First-principles data

Crystal & Symmetry & Case & Method & Remark & Result \\
\hline
tetragonal PtMn₂Ge & #123 & under uniaxial strain of -2.4% in the [100] direction & r2SCAN meta-GGA & - & V/N 15 Å³/atom \\
CsLiPtF6 & P312 & - & DFT (PBEsol) & - & V/N 18 Å³/atom \\
stannite-type SnHgCu₂S₄ & - & - & mBEEF & - & V/N 22 Å³/atom \\
rhombohedral CdPb₃Se₂Te₂ & #160 & - & DFT (PBEsol) & - & a 4.359 angstrom; c lattice constant 42.51 angstrom; ρ_calc 8.170 g/cm3; mean nearest-neighbour (NN) spacing 3.024 angstrom \\
monoclinic Zr₄HfS₁₀ & #12 & - & r2SCAN+rVV10 & - & average Zr-site bond length (6 nearest neighbors) 2.565 angstrom \\
tetragonal AgPtCd₂ & #123 & - & DFT (PBEsol) & - & direction-averaged Drude plasma frequency 7.414 eV; Drude plasma frequency for light polarized in the basal plane 8.194 eV; intraband plasma energy for polarisation parallel to the c axis 5.533 eV; product of resistivity and electron mean free path, averaged over directions 10.27 10⁻¹⁶ Ω m²; basal-plane ρλ 8.552 10⁻¹⁶ Ω m²; ρλ figure of merit for c-axis transport 17.18 10⁻¹⁶ Ω m² \\
Zr4SnC2Se & P-6m2 & - & DFT (PBEsol) & - & intrinsic resistivity at 300 K 27 micro-ohm cm \\
tetragonal AlAgYLa & #99 & - & SCAN+rVV10 & - & DOS near EF (about ±0.2 eV) 0.671 states/eV per atom; mean Fermi speed 3.451 10⁵ m/s \\
HfGe & Cmcm & - & r2SCAN meta-GGA & - & ρ_calc 11.51 g/cm3; mean nearest-neighbour (NN) spacing 2.660 angstrom; a 3.754 angstrom; lattice parameter b 10.03 angstrom; c lattice constant 3.850 angstrom; average Hf-site bond length (7 nearest neighbors) 2.804 angstrom \\
tetragonal ScFr₃F₆ & #87 & cell parameters taken from Fr₃LuF₆ & HSE12s & - & calculated VBM–CBM gap 7.9 eV \\
trigonal Sn₃Pb₃S₂Se₄ & #164 & under uniaxial strain of +0.75% in the [1-100] direction & PET-OMAD-S (machine-learned potential) & - & elastic strain energy 0.189 meV atom⁻¹; applied uniaxial stress (σ > 0 for tension) 0.297 GPa \\
monoclinic Cd₂SrC₃N₆ & #12 & - & DFT (PBEsol) & - & V/N 14 Å³/atom \\
SnPbSi6 & P-42m & - & HLE17 & doubtful & electron effective mass m* 0.19 m₀ \\
cubic In₂BaO₄ & #227 & - & r2SCAN+D3(BJ) & - & frequency of the lowest Γ-point optical mode (negative values denote imaginary frequencies) 98.89 cm-1; average electronic part of the relative permittivity 4.014; zero-frequency electronic refractive index (directional average) 2.004; signed birefringence (nε − nω) 0.000 \\
tetragonal ZnCdGeSe₄ & #82 & - & DFT (PBEsol) & - & single-crystal elastic constant C33 45.25 GPa; single-crystal elastic constant C44 19.90 GPa; VRH Poisson's ratio 0.294; aggregate compressional wave velocity VP 3.421 km s⁻¹; transverse acoustic velocity vT in polycrystalline form 1.849 km s⁻¹; Debye temperature ΘD from the average sound velocity 210.9 K \\
trigonal VSnS₃Se & #156 & - & PBEsol+SOC & - & DOS near EF (about ±0.2 eV) 0.537 states/eV per atom; largest local magnetic moment (spin contribution) 0.571 μ_B; maximum absolute site-resolved orbital moment m_orb 0.021 μ_B \\